r2SCAN+U run on monoclinic Na3LiCuTeO6 (C2) finished: NN Te–O separation = 1.91 Å, NN Cu–O separation = 2.03 Å, NN Li–O separation = 2.09 Å, NN Na–O separation = 2.27 Å
r2SCAN run on tetragonal Ba2Pd4AgGa3 (P-4m2) finished: DOS(EF) = 0.46 per eV per atom